A neutral Al$_{i}$ center in Ba$_2$AlNbO$_6$ in P4/mmm (periodic cell with 30 atoms) was studied in r²SCAN (remark: doubtful: the moment doesn't fit the electron count, so bands are partly filled on this k-mesh), where its total spin magnetic moment of the cell equals 2.625 μ_B and its largest single-site spin moment (m$_{max}$) equals 0.481 μ_B.

Within r²SCAN, a Ta$_{Sr}$ center in cubic perovskite SrSiO$_3$ (1-in-7 replacement) (remark: doubtful: the moment doesn't fit the electron count, so bands are partly filled on this k-mesh) is found to have a total spin magnetic moment of the cell of 1.835 μ_B and a largest single-site spin moment (m$_{max}$) of 1.279 μ_B.

Within r²SCAN+rVV10, Pb substituting for Na in Rb2Na2ThO4 in C2/m (1 in 6) is found to have a total spin magnetic moment of the cell of 1 μ_B and a largest single-site spin moment (m$_{max}$) of 0.026 μ_B.

Within HSE, a P$_{Se}$ center in Y$_2$CdSe$_4$ in I4$_1$/amd (1-in-16 replacement) (remark: doubtful) is found to have a total spin magnetic moment of the cell of 0.500 μ_B and a largest single-site spin moment (m$_{max}$) of 0.143 μ_B.

Within DFT-LDA, a neutral Sc$_{i}$ center in Sc$_2$Ga$_2$GeO$_8$ in C2/m (periodic cell with 26 atoms) (remark: doubtful: the moment doesn't fit the electron count, so bands are partly filled on this k-mesh) is found to have a total spin magnetic moment of the cell of 0.893 μ_B and a largest single-site spin moment (m$_{max}$) of 0.264 μ_B.

Within r²SCAN, a neutral V$_{Hg}$ center in RbHg$_2$F$_5$ in Immm (periodic cell with 32 atoms) is found to have a total spin magnetic moment of the cell of 2 μ_B and a largest single-site spin moment (m$_{max}$) of 0.317 μ_B.

A Ge$_{P}$ center (site 1 of 2) in MgSb$_2$P$_2$O$_{10}$ in P1 (1-in-6 replacement) was studied in optB88-vdW, where its total spin magnetic moment of the cell equals 0.996 μ_B and its largest single-site spin moment (m$_{max}$) equals 0.262 μ_B.

Within r²SCAN, a neutral P$_{i}$ center in In$_2$Al$_3$P$_2$As$_3$ in C2 (periodic cell with 30 atoms) is found to have a total spin magnetic moment of the cell of 1 μ_B and a largest single-site spin moment (m$_{max}$) of 0.297 μ_B.

A Bi$_{Ru}$ center in 6H-perovskite Ba$_3$CaRu$_2$O$_9$ (1-in-4 replacement) was studied in GGA-PBEsol (remark: not the ground state), where its total spin magnetic moment of the cell equals 7 μ_B and its largest single-site spin moment (m$_{max}$) equals 1.500 μ_B.

Within r²SCAN, a Ca$_{Mg}$ center in MgVO$_2$ in I4$_1$/amd (1-in-8 replacement) is found to have a total spin magnetic moment of the cell of 0.000 μ_B and a largest single-site spin moment (m$_{max}$) of 2.324 μ_B.

Within r²SCAN, a neutral v$_{Sc}$ center (site 2 of 2) in Sc$_2$ZnVO$_6$ in P1 (periodic cell with 30 atoms) is found to have a total spin magnetic moment of the cell of 0.000 μ_B and a largest single-site spin moment (m$_{max}$) of 0.000 μ_B.

Within HSEsol, a neutral Ni$_{Fe}$ center in Sr$_2$FeNiO$_6$ in Fm$\bar{3}$m (periodic cell with 40 atoms) (remark: doubtful) is found to have a total spin magnetic moment of the cell of 12 μ_B.

A neutral V$_{In}$ center in In$_3$Al$_3$PAs$_5$ in R3 (periodic cell with 24 atoms) was studied in DFT-LDA (remark: doubtful: the moment doesn't fit the electron count, so bands are partly filled on this k-mesh), where its total spin magnetic moment of the cell equals 0.736 μ_B and its largest single-site spin moment (m$_{max}$) equals 0.197 μ_B.

A Bi$_{Sn}$ center in MgSc$_6$SnN$_8$ in P$\bar{4}$2m (1-in-4 replacement) was studied in r²SCAN, where its total spin magnetic moment of the cell equals 1 μ_B and its largest single-site spin moment (m$_{max}$) equals 0.170 μ_B.

A Mo$_{Re}$ center in scheelite-type RbReO$_4$ (1-in-8 replacement) was studied in HLE16, where its total spin magnetic moment of the cell equals 1.052 μ_B and its largest single-site spin moment (m$_{max}$) equals 0.356 μ_B.

Within MGGAC, a neutral Te$_{W}$ center (next to 5 S and 1 Te) in ordered WS$_{1.5}$Te$_{0.5}$ in P2/m (periodic cell with 24 atoms) (remark: doubtful: the moment doesn't fit the electron count, so bands are partly filled on this k-mesh) is found to have a total spin magnetic moment of the cell of 0.630 μ_B and a largest single-site spin moment (m$_{max}$) of 0.206 μ_B.